Task: estimate the harmonic transition-state theory on rev-vdW-DF2 result for dissociation of adsorbed Si<sub>2</sub>H<sub>6</sub> into 2 adsorbed SiH<sub>3</sub> on Mo(110) at a Si precoverage of 10.7 nm⁻² (lateral cell area: 1.12 nm²) (remark: this method missed its lab check on clean surfaces' barriers).
Answer: lg(k<sub>fwd</sub>/s⁻¹) at 200 °C 4.6, lg(k<sub>fwd</sub>/s⁻¹) at 300 °C 5.8, lg(k<sub>fwd</sub>/s⁻¹) at 400 °C 6.7, log10 of the backward rate constant in site⁻¹ s⁻¹ at 300 °C and unit coverages -4.9 and reactive sticking coefficient at 300 °C (log10) -6.2